Simulation summary

Compound & System & Method & Remark & Log10 of the prefactor of the reaction from the adsorbed state in s⁻¹ (250 °C) & Log10 of the rate constant of the reaction from the adsorbed state in s⁻¹ (250 °C) \\
\hline
bare W(110) slab & reaction Hf(NMe2)4 → Hf(NMe2)3* + NMe2* (Hf(NMe2)4 = tetrakis(dimethylamido)hafnium) at a full inhibitor layer of 3-hexyne (bound by hexyne → C6H9* + ½ H2; 3.4 per nm²), 1.48 nm² cell, gas at 10 Pa & transition-state theory on r²SCAN+rVV10 & not checked against measurements; from a constrained structure, not a true saddle; with estimated vibrations & 8.2 & -25.7 \\